Compound; Space group; System; Functional; Result; expt.
karrooite (MgTi2O5); -; Na-for-Mg substitution (NaMg), sublattice concentration 1/6; r²SCAN+D3(BJ)-ATM; "calculated maximum bandgap in the neighbourhood of the Fermi energy 3.207 eV; calculated gap between the highest occupied and lowest unoccupied levels 0.000 eV"; undoped MgTi2O5 (pseudobrookite, Cmcm): band gap = 3.4 eV
KBiTe2; #166; (10-10) surface, film thickness 7.8 Å; r²SCAN; surface formation energy 0.37 J/m^2; -
Nb2W5C7; #187; B-for-C substitution (BC) (site 2 of 4), 4.76% B doping; r²SCAN; "a-axis lattice constant 2.951 Å; c-axis lattice parameter 19.98 Å; average nearest-neighbor distance at the 6-coordinate dopant site 2.236 Å; per-atom volume change ΔV/V_0 0.431 %"; -
MgZrRh; #129; -; PBEsol; "D(E) averaged from about 0.2 eV below to about 0.2 eV above E_F 0.546 states/eV per atom; G_Hill 55.19 GPa; Hill-averaged Young's modulus 137.3 GPa; stiffness matrix element C11 179.3 GPa; stiffness matrix element C12 80.24 GPa; stiffness matrix element C13 58.13 GPa"; -